{"compound": "NbW2", "space_group": "Cmmm", "method": "HISS", "DOS within ~0.2 eV of EF [states/eV per atom]": 0.375}
{"compound": "HfPt₄S₂Se₈", "system": "Br(Se) center (site 6 of 8) in a sheet, on 1 of 16 sublattice sites", "method": "DFT-r2SCAN", "remark": "doubtful: the cells may differ in a second way, such as a distortion that only some of them made, so their differences needn't come from the stated change", "substitution energy [eV]": 0.59}
{"compound": "Cu₂CdGeSe₂Te₂", "space_group": "Fmm2", "system": "Bi(Te) center, on 1 of 8 sublattice sites", "method": "MACE-MPA-0 (machine-learned potential)", "substitution energy [eV]": 0.96}
{"compound": "TiCr₃Te₈", "space_group": "R-3m", "method": "rev-vdW-DF2", "net spin moment [μB/atom]": 0.59}
{"compound": "HfTaSi", "system": "(001)-cut slab, thickness: approx. 7 Å, indexing: ordered cell, substitution: Ti for outermost Hf", "method": "DFT-r2SCAN", "E_vac − EF [eV]": 3.74}
{"compound": "HfMoN", "space_group": "P4/nmm", "system": "O(N) center, on 1 of 8 sublattice sites", "method": "PBEsol+U", "DOS within ~0.4 eV of EF [states/eV per atom]": 0.366}
{"compound": "Ni₆AuCu₂Sn₃", "space_group": "I4/mmm", "system": "Hᵢ⁰ center, 24 atoms per supercell, pure elements as reference", "method": "r2SCAN+rVV10", "formation energy E_f [eV]": 0.52}
{"compound": "Pt₂PdNi₃", "space_group": "P3m1", "method": "DFT-PBEsol", "elastic stiffness c13 [GPa]": 151.3, "elastic stiffness c33 [GPa]": 378.6, "elastic stiffness c44 [GPa]": 78.55, "max. atomic spin moment ms [μB]": 0.820, "Poisson's ratio (Hill)": 0.324, "longitudinal wave speed cL in a polycrystal [km/s]": 5.033}
{"compound": "La3Ni3Ge2", "space_group": "Cmcm", "method": "DFT-PBEsol", "average volume per atom [Å³/atom]": 21.3}
{"compound": "Nb7Ir6", "space_group": "R-3m", "system": "(10-11) surface, 4.5 Å film", "method": "v2-sregTM", "E_vac − EF [eV]": 4.25}
{"compound": "Mg3PtPd", "space_group": "Cmcm", "system": "(001) surface, 9.1 Å film", "method": "optPBE-vdW", "calculated band gap Eg [eV]": 0.00}
{"compound": "ZrAgAl", "space_group": "Cmcm", "method": "r2SCAN+SOC", "DOS within ~0.2 eV of EF [states/eV per atom]": 0.435}
{"compound": "VWGeSi₃", "space_group": "P4mm", "method": "MACE-MPA-0 (machine-learned potential)", "remark": "without LO-TO splitting", "top zone-centre optical mode [cm⁻¹]": 407}
{"compound": "CuInGeO₄", "space_group": "Cc", "method": "DFT-HSE06", "calculated largest energy gap near the Fermi level [eV]": 1.153, "calculated energy gap between occupied and unoccupied states [eV]": 1.153}
{"compound": "Cd₄GeSiO₈", "space_group": "P2/m", "system": "Si(Cd)⁰ center (site 1 of 2), simulation box of 28 atoms", "method": "DFT-HSE06", "calculated largest energy gap near the Fermi level [eV]": 1.862, "calculated energy gap between occupied and unoccupied states [eV]": 0.000}
{"compound": "Fe₇PtNi₆", "space_group": "P4/mmm", "method": "DFT (LDA)", "formation energy from the elements [eV per atom]": -0.01}